Computed values

Calculations on the reaction Ir(C2H4)2(acac)* + O* → Ir(CH3C(O)CHC(CH2)O)(C2H4)2* + OH* on Ir(100) (acac: acetylacetonate) with rev-vdW-DF2 (remark: this method missed its lab check) yield an energy barrier measured from the isolated adsorbed reactants of 0.61 eV. With optB88-vdW//rev-vdW-DF2, we obtain for the Rh(CH2CHCH2)2* + H* → Rh(CH2CHCH2)* + CH3CHCH2* step on the (100) surface of Rh (remark: the same calculation in rev-vdW-DF2 missed its lab check; the saddle is only one stage's, and another may be higher; DFT didn't follow the whole path) an energy barrier measured from the isolated adsorbed reactants of 0.87 eV. With RPBE//rev-vdW-DF2, we obtain for the reaction MoBr4* + B* → MoBr3* + BBr* on Mo(110) precovered with 23.2 B per nm² (supercell area of 1.12 nm²) (remark: the path may rise further; only an estimate, as no saddle converged) an energy barrier measured from the isolated adsorbed reactants of 0.73 eV.